DFT results

Sc2TiO (space group P63/mmc) was studied in GGA-PBEsol, where its second-order elastic constant C33 equals 231.9 GPa, its second-order elastic constant C44 equals 56.49 GPa, its Poisson's ratio (Hill) equals 0.248, its longitudinal wave speed cL in a polycrystal equals 7.040 km s⁻¹, its transverse wave speed cT in a polycrystalline solid equals 4.073 km s⁻¹ and its elastic Debye temperature θD equals 540.0 K.